Computed values

compound  symmetry  case  theory  result
hexagonal YCo3B2  P6/mmm  under biaxial strain of +3% in the (0001) plane, other dimensions fixed  PBE  mean nearest-neighbour (NN) spacing 2.263 Å; shortest Y–neighbor distance in the first coordination shell 2.974 Å; maximum first-shell Y–neighbour separation r_max 3.024 Å
rhombohedral AlNbCSi  R3m  -  PBE  V/N 13.4 Å3/atom